DFT results

ordered W0.75Mo0.25N in Fdd2
functional: GGA-PBEsol
theoretical VBM–CBM gap: 0.00 eV